Calculated properties

InPd₄Sb₃ in Imm2, No. 44 by PBEsol -> density of states N(E) averaged over approximately E_F ± 0.4 eV 0.451 states/eV per atom, G_Hill 31.63 GPa, VRH-averaged elastic modulus E 87.36 GPa, Poisson's ratio from the Hill-averaged bulk and shear moduli 0.381, longitudinal wave velocity of the polycrystalline aggregate 4.174 km/s, v_t (polycrystal) 1.831 km/s
MoVS3Te in P-6m2, W substituting for Mo (next to 6 S), 1 in 6 by HSE06+D3(BJ) (remark: doubtful: it includes the strain energy of another functional's geometry) -> substitution energy E_sub 0.13 eV
(112̄0) ZnInF₆ surface in R3̄, No. 148, 10.5 Å slab by mTASK -> work function Φ 10.27 eV
GaAl₂PSb₂ in Cm, No. 8 by PBEsol -> theoretical largest spacing between adjacent energy levels near the Fermi level 0.695 eV, theoretical E_gap (HOMO-LUMO) 0.695 eV